cubic LuRh₂In (space group Fm3̄m) by r2SCAN+rVV10, from the optical spectrum -> free-carrier plasma energy 3.28 eV
CaRh2B2 (space group Fddd) by r2SCAN, from the optical spectrum -> free-carrier plasma energy 2.40 eV
tetragonal ThNi₂Si₂ (space group I4/mmm) by r2SCAN, from the optical spectrum -> free-carrier plasma energy 4.74 eV
orthorhombic NaTh₂Se₆ (space group Pmm2) by r2SCAN+rVV10, from the optical spectrum -> free-carrier plasma energy 4.04 eV
hexagonal YCo₃B₂ (space group P6/mmm) by r2SCAN, from the optical spectrum -> free-carrier plasma energy 3.02 eV
LiSrBi2Br (space group P4/nmm), wavelength: 633, thickness: 10 by PBEsol, from the optical spectrum -> free-carrier plasma energy 6.12 eV
monoclinic TiNbSe₄ (space group P2/m) by r2SCAN, from the optical spectrum -> free-carrier plasma energy 3.22 eV
tetragonal CuAg₃Al₉ (space group I4mm), wavelength: 633, thickness: 10 by r2SCAN+rVV10, from the optical spectrum -> free-carrier plasma energy 7.33 eV